wurtzite GaN [P63mc], As on N's site next to interstitial Be, charge +2, Cs symmetry, local vibrational mode: the 6th highest of 7, in a phonon gap by r²SCAN → kinetic energy distribution (KED) fraction for the most strongly contributing of 3 N atoms located 1.71 Å from the defect Be 0.32, mode kinetic energy fraction on the defect Be 0.30, kinetic energy distribution (KED) fraction for the 2nd most contributing of 3 N atoms located 1.71 Å from the defect Be 0.07, fraction of the mode's kinetic energy on a Ga atom 2.32 Å from the defect's Be atom 0.07, fraction of the mode's kinetic energy on a Ga atom 2.31 Å from the defect's Be atom 0.07, fraction of the mode's kinetic energy on an N atom 1.71 Å from the defect's Be (3rd largest fraction among 3 such atoms) 0.06
(V_N + 2F) defect near the interface of SiO2 with the GaN(1-100) substrate, depth in GaN = 0.5 Å, relative to interface 1 by r²SCAN (remark: one site in one model; its depth differs with its charge; not checked against measurements) → binding energy of 2 F relative to free atoms (positive = bound), in charge state -1 before and after 10.26 eV
amorphous SiO2 with 4.1 OH per nm², band of the Si-O stretch of OH bonded to Si (mixed with the bend of OH bonded to Si; motion of the slab's own bonds; the highest in wavenumber of 3 such; one mode per cell) at the reacting site after the step (O)2Hf(NEtMe)2* + H2O → (O)2Hf(NEtMe)(OH)* + HNEtMe (earlier: Hf(NEtMe)4 binds at O-H and loses NEtMe as HNEtMe, then the grafted group loses NEtMe as HNEtMe to another O-H), 1.5 nm² cell by rev-vdW-DF2 (remark: such values missed their lab check in r2SCAN+rVV10; one small patch, and a learned potential made the glass; the product may have lower forms) → harmonic normal-mode frequency 1027 cm⁻¹
a-InZnO (In:Zn = 2:1), O atom (bonded to 4 In at 2.16 to 2.36 Å), no defects, quench #6 by r²SCAN with semicore states (remark: such values missed their lab check; a learned potential made the glass) → ¹⁷O quadrupole coupling C_Q (eQV_zz/h) -2.07 MHz
IrAl [Pm-3m], interstitial I (I_i) diffusion, p(HI) = p(H2) = 1 bar, assuming a dilute solution and no compound formation by RPBE + harmonic transition-state theory on rescaled r²SCAN geometries and vibrations (remark: not checked against measurements; the real crystal is probably full of vacancies, unlike this ideal one; the small cell strains the interstitial, raising its energy; the small cell strains the saddle, raising its energy) → common logarithm of the permeability coefficient in atoms per metre per second at 100 °C -174.7, common logarithm of the permeability coefficient in atoms per metre per second at 400 °C -89.3, common logarithm of the permeability coefficient in atoms per metre per second at 800 °C -49.6
gas–solid reaction 5 Ti(C6H6)2(g) + 3 SiCl4(g) + 6 H2(g) → Ti5Si3(s) + 10 C6H6(g) + 12 HCl(g) by optB88-vdW//rev-vdW-DF2 (remark: this method missed its lab check, putting depositions too far uphill) → electronic energy change of the reaction, ΔE 3.69 eV, Δ_rG at 200 °C, p_i = 1 bar for every gas -1.89 eV, Δ_rG at 300 °C, p_i = 1 bar for every gas -3.08 eV, Δ_rG at 400 °C, p_i = 1 bar for every gas -4.24 eV
bare NiAl(110), ordered monolayer of the sulfonic acid C12H26O3S (R-SO3H → RSO3* + ½ H2, R = dodecyl), 4.33 molecules per nm², 1 per cell by r²SCAN+rVV10 on rev-vdW-DF2 geometries (remark: not checked against measurements) → SAM formation energy per molecule vs the unfunctionalized surface and gas-phase precursor (negative if exothermic) -2.78 eV, bare-surface work function Φ_0 4.90 eV
TiN/o-Hf0.5Zr0.5O2/TiN stack in short circuit ((001)-oriented Pca2_1 film, Ti-terminated (111) electrodes), 8 cation planes thick, ordered alloy, rock-salt TiN strained to fit the film, abrupt single-domain model, polarization counted from cubic fluorite, with 1/6 O removed for each outermost cation at its top interface, at the bottom electrode by LDA on r²SCAN+rVV10 geometries (remark: the same calculation in r2SCAN+rVV10 missed its lab check; a band edge is near the Fermi level in r2SCAN+rVV10, so carriers may spill into the film; electrons in the film probably pin an interface's barrier; includes any change in the interface's bonding) → Φ_n(P away from electrode) − Φ_n(P toward electrode) 0.36 eV